compound; system; functional; remark; core-level Hf 4f7/2 binding-energy shift (relative to the substrate's own line) [eV]
hydroxylated monoclinic HfO2(-111), with 2.3 terminal OH and 2.3 bridging OH per nm²; "surface Hf atom (bonded to 6 O and H; 1.9 Å below the adsorbate-free surface's top heavy atom) beside intact adsorbed B2H6, coverage 0.76 per nm²"; PBEsol ΔSCF on r2SCAN+rVV10 geometries; "its lab check passed, but had no case like this; at best metastable, as a reacted form is lower; less sure for a transition metal in a compound"; 0.17